Simulation summary

| Crystal | Space group | Functional | Tuned percentage of short-range HF exchange [%] | Spatial spread of the Wannier orbital on which the hybrid functional is tuned [Å²] |
|---|---|---|---|---|
| BaLa2PdO5 | P4/mbm | an optimally tuned hybrid (PBE-based) | 22.5 | 1.58 |
| lanthanum diselenide | P21/c, no. 14 | an optimally tuned hybrid (PBE-based) | 32.7 | 2.88 |
| Al1 F6 Mg1 Rb1 | Imma, no. 74 | an optimally tuned hybrid (PBE-based) | 48.1 | 0.69 |
| Al1 Cu1 Mg2 Se4 | I-42m, no. 121 | an optimally tuned hybrid (PBE-based) | 28.0 | 4.34 |
| hafnia | P42/nmc, no. 137 | an optimally tuned hybrid (PBE-based) | 26.3 | 1.15 |
| Hg1 O2 Zn1 | R-3m, no. 166 | an optimally tuned hybrid (PBE-based) | 20.3 | 1.04 |
| Be2 P1 Sb3 Si2 | C2, no. 5 | an optimally tuned hybrid (PBE-based) | 24.7 | 4.11 |
| O5 Y2 Zr1 | Pnma, no. 62 | an optimally tuned hybrid (PBE-based) | 25.5 | 1.20 |
| pyrite-type MgTe2 | Pa-3 | an optimally tuned hybrid (PBE-based) | 31.3 | 3.35 |
| F5 Sb1 Sr1 | Pbcm, no. 57 | an optimally tuned hybrid (PBE-based) | 47.5 | 4.26 |
| As3 Nb1 O8 | Pc, no. 7 | an optimally tuned hybrid (PBE-based) | 23.5 | 0.99 |
| Cu2 In2 S1 Te3 | C2, no. 5 | an optimally tuned hybrid (PBE-based) | 29.3 | 3.27 |